{"compound": "orthorhombic iodine", "method": "r²SCAN+rVV10", "net spin moment [μB/atom]": 0.0}